* bare TiN(100) vs. a-SiO$_2$, σ(OH) = 4.1 nm⁻², initial uptake of bis(N,N'-diisopropylacetamidinato)manganese with no inhibitor, 10 Pa precursor partial pressure: transition-state theory on rev-vdW-DF2//r2SCAN+rVV10 (no better than guessing on published processes) (remark: this method missed its lab check on sticking probabilities; first steps on ideal surfaces, not a film's selectivity; one patch of a glass that a learned potential made; the slab has a lower form; this approach missed its lab check on selectivity; uptake on SiO2 may be too high; uptake on TiN(100) may be too high) log10 of the uptake rate on TiN(100) over that on SiO2 (150 °C) 0.0, log10 of the uptake rate on TiN(100) over that on SiO2 (250 °C) 0.0